First-principles data

Q: What does DFT (r2SCAN) give for tetragonal ordered Nb0.75Ta0.25Co (space group P4/mmm)?
A: The ρ is 9.895 g/cc, the average nearest-neighbor distance is 2.659 angstrom, the lattice parameter along the a axis is 3.078 angstrom, the lattice constant c is 12.32 angstrom and the average Co-site bond length (8 nearest neighbors) is 2.666 angstrom.

Task: estimate the DFT-PBEsol result for Nb5Pt (space group C2/m).
Answer: ρ 10.69 g/cc, average nearest-neighbor distance 2.790 angstrom, lattice parameter along the a axis 10.10 angstrom, cell length b 3.355 angstrom, lattice constant c 6.369 angstrom and conventional unit cell angle β 108.3 degrees

Q: What does r²SCAN+rVV10 give for PdSiS2Te (space group C2/m)?
A: The ρ is 4.604 g/cc, the average nearest-neighbor distance is 2.264 angstrom, the lattice parameter along the a axis is 14.66 angstrom, the cell length b is 3.482 angstrom, the lattice constant c is 9.588 angstrom and the conventional unit cell angle β is 105.9 degrees.

Task: estimate the DFT (r2SCAN) result for hexagonal Sn3NiAg2La3 (space group P-62m).
Answer: ρ 7.772 g/cc, average nearest-neighbor distance 2.954 angstrom, lattice parameter along the a axis 7.841 angstrom, lattice constant c 4.202 angstrom and average Ag-site bond length (9 nearest neighbors) 3.157 angstrom

Q: What does hybrid DFT (HSE06) give for orthorhombic AlCd2AgS4 (space group Ama2)?
A: The ρ is 4.304 g/cc, the average nearest-neighbor distance is 2.377 angstrom, the lattice parameter along the a axis is 7.930 angstrom, the cell length b is 8.020 angstrom and the lattice constant c is 11.84 angstrom.

Q: What does DFT (r2SCAN) give for tetragonal TiGe2 (space group I4/mmm)?
A: The ρ is 6.655 g/cc, the average nearest-neighbor distance is 2.753 angstrom, the lattice parameter along the a axis is 3.362 angstrom, the lattice constant c is 8.528 angstrom and the average Ti-site bond length (10 nearest neighbors) is 2.778 angstrom.
Measurements on TiGe2 (TiSi2 type, Fddd) find a density of 6.69 g/cm³ (X-ray).

Q: What does DFT (r2SCAN) give for monoclinic Bi7SnCu4Ni2 (space group Pm)?
A: The ρ is 10.38 g/cc, the average nearest-neighbor distance is 2.677 angstrom, the lattice parameter along the a axis is 7.668 angstrom, the cell length b is 4.400 angstrom, the lattice constant c is 9.604 angstrom and the conventional unit cell angle β is 105.3 degrees.

Q: What does DFT (r2SCAN) give for hexagonal Hf3Nb3GeSi2 (space group P-62m)?
A: The ρ is 9.758 g/cc, the average nearest-neighbor distance is 2.691 angstrom, the lattice parameter along the a axis is 7.147 angstrom, the lattice constant c is 3.628 angstrom and the average Nb-site bond length (11 nearest neighbors) is 2.980 angstrom.

Task: estimate the DFT-PBEsol result for monoclinic Ta2VSe4 (space group C2/m).
Answer: ρ 9.205 g/cc, average nearest-neighbor distance 2.544 angstrom, lattice parameter along the a axis 13.56 angstrom, cell length b 3.428 angstrom, lattice constant c 6.260 angstrom and conventional unit cell angle β 115.4 degrees

Q: What does r²SCAN+rVV10 give for trigonal MoHfSnSe6 (space group P3m1)?
A: The ρ is 6.681 g/cc, the average nearest-neighbor distance is 2.639 angstrom, the lattice parameter along the a axis is 3.667 angstrom, the lattice constant c is 18.51 angstrom and the average Hf-site bond length (6 nearest neighbors) is 2.651 angstrom.

Task: estimate the DFT-PBEsol result for monoclinic In5Ni2 (space group C2/m).
Answer: ρ 8.202 g/cc, average nearest-neighbor distance 2.749 angstrom, lattice parameter along the a axis 5.593 angstrom, cell length b 3.153 angstrom, lattice constant c 16.08 angstrom and conventional unit cell angle β 99.02 degrees

Task: estimate the DFT (r2SCAN) result for monoclinic Al5Cu2Co2Rh (space group C2/m).
Answer: ρ 6.018 g/cc, average nearest-neighbor distance 2.433 angstrom, lattice parameter along the a axis 11.95 angstrom, cell length b 3.970 angstrom, lattice constant c 6.584 angstrom and conventional unit cell angle β 121.5 degrees

Task: estimate the DFT-PBEsol result for monoclinic PtNi4Co3 (space group P2/m).
Answer: ρ 11.38 g/cc, average nearest-neighbor distance 2.433 angstrom, lattice parameter along the a axis 5.020 angstrom, cell length b 3.529 angstrom, lattice constant c 5.568 angstrom and conventional unit cell angle β 116.2 degrees

Task: estimate the DFT (r2SCAN) result for hexagonal PbCN2 (space group P63/mmc).
Answer: ρ 5.889 g/cc, average nearest-neighbor distance 1.586 angstrom, lattice parameter along the a axis 3.977 angstrom, lattice constant c 10.18 angstrom and average Pb-site bond length (6 nearest neighbors) 2.645 angstrom
When PbCN2 (Pnma) is measured, the density is 6.6 g/cm³ (293 K).

Task: estimate the DFT (r2SCAN) result for orthorhombic InAlCu4Sc6 (space group Cmmm).
Answer: ρ 5.019 g/cc and average nearest-neighbor distance 2.830 angstrom

Task: estimate the hybrid DFT (HSE06) result for tetragonal TaLaO4 (space group I41/amd).
Answer: ρ 6.439 g/cc, average nearest-neighbor distance 1.947 angstrom, lattice parameter along the a axis 7.587 angstrom, lattice constant c 6.879 angstrom and average Ta-site bond length (4 nearest neighbors) 1.848 angstrom